First-principles data

| compound | symmetry | system | theory | remark | result |
|---|---|---|---|---|---|
| monoclinic IGZO (InGaZnO4) | P2/m | fluorine-hydrogen pair (F_i–H_i), Ga and Zn ordered in rows, charge +1, spin 1/2, about C1 symmetry, nucleus: Ga with 4 O at 1.81 to 1.86 Å, 2.6 Å from the atom with the most spin | HSE06 | a lower, rearranged state exists | ⁶⁹Ga quadrupole coupling constant 16.9 MHz; quadrupole asymmetry parameter 0.21; Voronoi spin population of the atom -0.008 electrons; s-orbital spin population in the atom's PAW sphere -0.003 electrons; PAW-sphere p spin population of the atom -0.006 electrons |
| beta-gallium oxide | C2/m | vacancy-vacancy pair (Vac_Ga–Vac_O), charge 0, spin 1/2, on the Ga site with 4 O at a mean 1.84 Å and the O site with 3 Ga at a mean 1.91 Å, about Cs symmetry, nucleus: Ga with 6 O at 1.91 to 2.14 Å, 1.98 Å from the atom with the most spin, mean of 2 alike | PBEsol on HSE06 geometries | - | ⁶⁹Ga quadrupole coupling constant 12.9 MHz; Voronoi spin population of the atom -0.006 electrons |
| wurtzite gallium nitride | - | nitrogen interstitial (N_i), charge +2, spin 1/2, about C1 symmetry, nucleus: Ga with 4 N at 1.92 to 1.95 Å, 5.38 Å from the atom with the most spin | r2SCAN on HSE06 geometries | - | ⁶⁹Ga quadrupole coupling constant -10.1 MHz; Voronoi spin population of the atom 0.003 electrons |